First-principles data

Within RPBE ΔSCF on r²SCAN+rVV10 geometries, a surface W atom (bonded to 10 W, and to Cl of the adsorbate; level with the adsorbate-free surface's top heavy atom; one of 7 alike) beside reacted SiCl4 (split into ClSi (on W) and 3 × Cl (on W)) on clean W(110) surface (θ = 0.88 nm⁻²) (remark: its lab check passed, but had no case like this; other products may be lower) is found to have a core-level W 4f7/2 binding energy (from the Fermi level, calibrated to one measured line) of 31.26 eV and a core-level W 4f7/2 binding-energy shift (relative to the substrate's own line) of -0.14 eV.